| Formula | Space group | Case | Functional | Remark | Result | experiment |
|---|---|---|---|---|---|---|
| Br$_{4}$MnPb | #10 | - | r2SCAN+rVV10 | doubtful | hole mass (harmonic mean over directions) 1.463 m_e | - |
| wurtzite InSb | - | - | GGA-PBEsol | - | shear modulus (Hill average) 20.01 GPa; Young's modulus (Hill average) 51.92 GPa; elastic constant C11 71.39 GPa; elastic constant C12 31.68 GPa; elastic constant C13 23.50 GPa; elastic constant C33 85.06 GPa | InSb (F-43m): shear modulus = 23 GPa (isotropic average); InSb (zincblende, F-43m): Young's modulus = 61.9 GPa (isotropic polycrystal average) |
| RhRuSnZn | #216 | - | GGA-PBEsol | - | density of states within about 0.4 eV of the Fermi level 0.362 states/eV per atom | - |
| Al$_{3}$Pd$_{2}$RhZr$_{3}$ (10-10) surface | #189 | 12.4 Å slab | r²SCAN | - | density of states within about 0.2 eV of the Fermi level 0.670 states/eV per atom | - |
| Ru3PtAl4 | R-3m | (11-20) surface, 4.2 Å film | r²SCAN | - | density of states within about 0.2 eV of the Fermi level 1.108 states/eV per atom | - |
| Ca$_{3}$Si$_{4}$Zn$_{2}$ (010) surface | #12 | 8.2 Å slab | HSE12s | - | work function 3.53 eV | - |
| Hf$_{8}$Si (100) surface | #139 | 18.6 Å slab | GGA-PBEsol | - | surface energy 2.06 J/m2 | - |
| AgAuAl2O4 | P-6m2 | - | vdW-DF-C09 | - | electron effective mass 0.51 m_e | - |
| 21R-CSi | - | Bi$_{Si}$ center (site 2 of 7), dopant: Bi, 14.3% | r²SCAN | - | mean distance from the doped site to its 4 nearest neighbours 2.426 Å; change in volume per atom 17.02 % | - |
| RhTa$_{2}$Zr$_{2}$ (110) surface | #139 | 9.4 Å slab | r2SCAN+D3(BJ)+SOC | - | surface energy 2.46 J/m2 | - |
| wolframite-type NbO$_{4}$Sc | #13 | Ca$_{Sc}$ center, 1 out of 4 | DFT-LDA | - | net spin moment of the cell 0.964 μB; largest spin moment on one atom 0.074 μB | - |
| Cu$_{2}$GePdSe$_{4}$ | #121 | Cl$_{Se}$ center, 1 out of 16 | DFT-LDA | doubtful: it includes the strain energy of another functional's geometry | substitution energy -0.68 eV | - |
| OZn | #160 | - | BEEF-vdW | - | calculated widest gap near the Fermi level 0.969 eV; calculated gap between filled and empty levels 0.969 eV | OZn (wurtzite, P63mc): band gap = 3.2 eV |
| Zn2SnO4 | Cmmm | (110) surface, 4.8 Å film | DFT-LDA | - | surface energy 0.79 J/m2 | - |
| La2FeSnO6 | R-3 | neutral Fe-on-La antisite, 40-atom cell, from the pure elements | SOGGA11 | not the ground state; doubtful: it includes the strain energy of another functional's geometry | formation energy 5.55 eV | - |
| Fe$_{3}$NiPt$_{2}$ (100) surface | #12 | 12.8 Å slab | TASK | - | density of states within about 0.2 eV of the Fermi level 0.624 states/eV per atom; spin polarisation near the Fermi level -52.61 %; largest spin moment on one atom 3.346 μB | - |